{"compound": "dried a-SiO2 substrate with strained Si exposed at the surface and free OH at 1.4 groups/nm²", "system": "reaction PH2(tBu) → C4H10P* + H* (by P-H scission, with the H going to the surface's O, opening one of the surface's Si-O bonds; PH2(tBu) = (tert-butyl)phosphine), lateral cell area 1.45 nm², under 10 Pa of gas", "method": "transition-state theory on rev-vdW-DF2//r²SCAN+rVV10", "remark": "this method missed its lab check on sticking probabilities; one patch of a glass that a learned potential made; the slab has a lower form", "Arrhenius activation energy of the reaction from the adsorbed state (250 °C) [eV]": 0.86, "log10 of the rate constant of the reaction from the adsorbed state in s⁻¹ (250 °C)": 4.8, "log10 of the reverse rate constant in s⁻¹ (250 °C)": 4.0, "log10 of the forward rate per site in s⁻¹, ignoring the reverse reaction (250 °C)": 1.7}